Calculated properties

compound & symmetry & system & measured & theory & result \\
\hline
AlGaSb2 & P-4m2 & - & - & PET-OMAD-S (machine-learned potential) & average volume per atom 28.8 Å³ per atom \\
beta-tin silicon & I4_1/amd & +1.2% [110] uniaxial strain & unstrained Si (phase not stated): density 2.33 g/cm³ (77 K) & DFT-PBEsol & a 4.795 Å; lattice constant c 2.625 Å; density ρ 3.091 g cm⁻³; average nearest-neighbour interatomic distance 2.486 Å; min. Si–1NN distance 2.486 Å; longest Si–X distance (X = first-shell neighbor) 2.625 Å \\